Calculated properties

Calculations on In substituting for Pd in CaPdSi in P21/c (1 in 8) with HSE03 yield a DOS within ~0.4 eV of E<sub>F</sub> of 0.310 states/eV per atom.

Calculations on Ga<sub>2</sub>ZnMg<sub>6</sub> in P-62m with HSE06 yield a DOS within ~0.4 eV of E<sub>F</sub> of 0.337 states/eV per atom.